DFT results

InP (F-43m), Ti on In's site at the In core of the 30° Shockley partial, Burgers vector 1/6⟨112⟩, line along ⟨110⟩, glide plane (111), core structure: glide set, with its core atoms paired along the line, one defect per 16.7 Å of line | HSE06 on r2SCAN geometries (remark: the same calculation in r2SCAN missed its lab check in Si) | binding energy to the dislocation (positive if they attract, charge 0): 0.23 eV | binding energy to the dislocation (positive if they attract, charge +1): 0.50 eV
La2O3(0001) (hexagonal, hydroxylated, 10.0 OH/nm²), Zr atom (in C6H17N2OZr; bonded to 2 N and O, and to 2 O of the surface) of the adsorbed product of the step O-Zr(NEtMe)3* + H2O → O-Zr(NEtMe)2(OH)* + HNEtMe (earlier: Zr(NEtMe)4 binds at O-H and loses NEtMe as HNEtMe), coverage 0.83 per nm² | r2SCAN ΔSCF on r2SCAN+rVV10 geometries (remark: its lab check passed, but had no case like this; one of several forms of this termination; the surface is metastable, as it has a lower form; its calibration, in a metal, may not carry over; the product may have lower forms; a little less sure, as it converged slowly; less sure for a transition metal in a compound) | core-level Zr 3d5/2 binding energy (from the vacuum level of the adsorbate-free surface, calibrated to one measured line): 184.42 eV
Mo(NH3)(PF3)3* dissociation to Mo(NH3)(PF3)2* + PF3* on β-Mo2N(001) (Mo/N termination) | harmonic transition-state theory on rev-vdW-DF2 (remark: this method missed its lab check on barriers; a lower path, on which other bonds change too, may exist; only an estimate, as no saddle converged) | log10 of the forward rate constant in s⁻¹ (200 °C): 7.4 | log10 of the forward rate constant in s⁻¹ (300 °C): 8.3 | log10 of the forward rate constant in s⁻¹ (400 °C): 8.9 | log10 of the backward rate constant in s⁻¹ (300 °C, per site at unit coverages): 4.9
MoOCl4 adsorbed on Mo(321) precovered with 7.2 Cl per nm², 1.11 nm² cell | optB88-vdW//rev-vdW-DF2 (remark: the same calculation in rev-vdW-DF2 missed its lab check on clean surfaces; an adsorbed state may be short-lived; it may split as it lands) | adsorption energy (negative if bound): -2.58 eV | change in adsorption energy from the clean surface (positive if weaker): 4.21 eV